Computed values

r²SCAN gives CrAlF6 (space group P4/mmm, No. 123) (spin spiral, turn angle 120°) a calculated bandgap of 2.9 eV.

HSE gives KAgC2N2 (space group R-3m, No. 166) a calculated bandgap of 4.7 eV.